Calculations on a nitrogen-on-carbon substitution (NC) (next to 1 Si) in HfSiC$_2$ (#156) (1 of 16 replaced) with r2SCAN meta-GGA yield a net spin moment of the cell of 0.999 μB and a largest spin moment on one atom of 0.096 μB.
With r2SCAN meta-GGA, we obtain for an arsenic-on-selenium substitution (AsSe) in CaY$_2$Te$_2$Se$_2$ (#10) (1 of 8 replaced) a net spin moment of the cell of 1 μB and a largest spin moment on one atom of 0.307 μB.
Calculations on an oxygen-on-fluorine substitution (OF) in double perovskite Cs$_2$AgInF$_6$ (#225) (doped with 8.33% oxygen) with mBJ yield a net spin moment of the cell of 1 μB and a largest spin moment on one atom of 0.408 μB.
Calculations on a carbon-on-nitrogen substitution (CN) (site 3 of 8) in ordered Ge$_{0.5}$Si$_{2.5}$N$_4$ (#6) (1 of 16 replaced) with r2SCAN meta-GGA (remark: doubtful) yield a net spin moment of the cell of 1 μB.